Calculated properties

formula  case  method  remark  Bader charge of La [e]  net spin moment [μB]
an extra La atom in amorphous Si4O5N2  charge +2, mean over cells' lowest sites  r2SCAN  a learned potential made the glass; charge or spin leaves the guest in some cells  2.19  1